When Na$_\text{i}$ in ZnIn$_{2}$SnSb$_{4}$ (space group I$\bar{4}$2m, #121) is calculated with a hydrogen-like model (on r²SCAN's band mass) (remark: a hydrogen-like estimate), the defect's donor level, below the conduction-band bottom is 0.00 eV and the defect's deepest level, from the nearer band edge is 0.00 eV.
When Br on Te's site in NiAs-type MgTe (space group P63/mmc) is calculated with a hydrogen-like model (on r²SCAN+rVV10's band mass) (remark: a hydrogen-like estimate), the defect's donor level, below the conduction-band bottom is 0.01 eV and the defect's deepest level, from the nearer band edge is 0.01 eV.
When Ir on Si's site in SiTeS (space group P21/c) is calculated with r²SCAN+rVV10, against HSE06's band edges, the defect's donor level, below the conduction-band bottom is 2.14 eV, the defect's acceptor level, above the valence-band top is 1.12 eV and the defect's deepest level, from the nearer band edge is 1.12 eV.
When Pb$_\text{Se}$ in Ag$_{2}$HgSiSeS$_{3}$ (space group Cm, #8) is calculated with r²SCAN, against HSE06's band edges, the defect's donor level, below the conduction-band bottom is 0.75 eV and the defect's deepest level, from the nearer band edge is 0.59 eV.